crystal; space group; method; result
AcRa2SbO6; R-3; HSE06; calculated minimum vertical gap between the valence and conduction bands 5.14 eV
Nb3SBr7; P3m1; HSE06+D3; "calculated minimum vertical gap between the valence and conduction bands 1.62 eV; mass density 5.50 g cm⁻³; E_compound − E_competing phases -49 meV per atom"